DFT results

| Formula | System | Functional | Remark | Result |
|---|---|---|---|---|
| gas-phase fragmentation of the AsOBr⁻ anion to O⁻ and neutral AsBr | - | ωB97M-V//ωB97X-D3(BJ) | not checked against measurements | 0 K dissociation energy 5.41 eV |
| one adsorbed Rh atom at an A-type step (square microfacet) of Rh(111) with an alternating Rh–Al step edge | - | transition-state theory on RPBE with PBEsol's prefactor | the same calculation in r2SCAN+rVV10 missed its lab check on barriers; the added element's arrangement is assumed | single-path rate of adatom descent at the step via the hopping mechanism at 25 °C 4.3 s⁻¹; single-path rate of adatom descent at the step via the hopping mechanism at 100 °C 950 s⁻¹; single-path rate of adatom descent at the step via the hopping mechanism at 250 °C 450000 s⁻¹; single-path rate of adatom descent at the step via the hopping mechanism at 400 °C 1.4e+07 s⁻¹ |
| amorphous HfO2 with 6.7 OH per nm² | reaction HfCl4 → HfCl3* + Cl* at a full inhibitor layer of butylphosphonic acid (bound by BuPO3H2 + OH* → PC4H10O3* + H2O; 3.3 per nm²), 1.19 nm² cell | r²SCAN+rVV10 | not checked against measurements; a lower path may exist; one patch of a glass that a learned potential made; the top may be a constrained point on the way into the layer | TS energy relative to separated reactants -0.32 eV; transition-state destabilization by the inhibitor (positive if raised), inhibited minus uninhibited surface at their respective best sites 1.95 eV |
| vitreous HfSiO4 | reaction Si-O + H2O → Si-OH + H-O of one molecule with one Si-O bond, at the bond with the lowest transition state found | rev-vdW-DF2 on r²SCAN+rVV10 geometries | barely checked against measurements; a learned potential made the glass; probably about 0.2 eV too low, to judge by coupled cluster on molecules; the search is unsure in glasses with a metal; the attacked bond doesn't fully break; includes the molecule's move from another atom, where it may react more easily | Ea (from the molecule's lowest state next to the bond) 1.37 eV |
| Zr(NMe2)4 adsorbed on α-cristobalite SiO2(101) with 4.9 single silanols per nm² | coverage 0.61 per nm², intact | r²SCAN+rVV10 | at best metastable, as a reacted form is lower in r2SCAN+rVV10 | deformation energy of the substrate 0.33 eV; distortion energy of the adsorbate, E_dist,ads 0.20 eV; adsorbate-surface interaction energy E_int at the adsorbed geometry -1.74 eV; nonlocal correlation contribution to the adsorption energy (dispersion) -0.51 eV |
| chlorine-covered silicon (001) 2×1 surface | reaction GeH2(g) + Cl* → GeH2Cl* (insertion in a surface bond) at a surface Ge atom next to Ge, 2.36 nm² cell | RPBE//r²SCAN+rVV10 | not checked against measurements | adsorption energy before reaction, E(adsorbed) − E(separated) 0.19 eV; E(product) − E(separated reactants) -1.60 eV |
| pristine Ru(0001) | reaction MeSH → CH3S* + H* (by C-H scission; MeSH = methanethiol), 1.01 nm² cell | RPBE//r²SCAN+rVV10 | r2SCAN+rVV10 missed its lab check on barriers | surface reaction barrier starting from the adsorbed state 0.82 eV; TS energy relative to separated reactants 0.11 eV |
| Si(SiH3)3–Cl + H3PO4 reaction in water (Si–Cl cleavage, cluster model of Si following a halogen etch) | 3 further explicit waters, etchant at 1 mol/L, associative path | ωB97M-V/C-PCM//B3LYP-D4 | this method missed its lab check; rough, as its top isn't a saddle | ΔG‡(25 °C, largest rise from reactants or any earlier minimum) 54.3 kJ mol⁻¹; log10(k_Eyring/s⁻¹) per bond at 25 °C with 1 mol/L etchant 3.3 |